Simulation summary

With PBEsol ΔSCF on r2SCAN+rVV10 geometries, we obtain for a surface Ir atom (bonded to 9 Ir, and to Cl of the adsorbate; 1.2 Å below the adsorbate-free surface's top heavy atom) beside reacted SiMe3Cl (split into C3H9Si (on O) and Cl (on Ir)) on Ir(111)-(2×2)-O (θ = 1/4, fcc sites) (coverage 0.98 per nm²) (remark: its lab check passed, but had no case like this; other products may be lower) a core-level Ir 4f7/2 binding energy (from the Fermi level, calibrated to one measured line) of 60.58 eV and a core-level Ir 4f7/2 binding-energy shift (relative to the substrate's own line) of -0.22 eV.
Calculations on bare IrO2(110) with RPBE ΔSCF on r2SCAN+rVV10 geometries (remark: its lab check passed, but had no case like this; the thin slab distorts; its calibration, in a metal, may not carry over) yield a core-level Ir 4f7/2 binding energy (interior line, in the bulk, from the Fermi level, calibrated to one measured line) of 61.86 eV.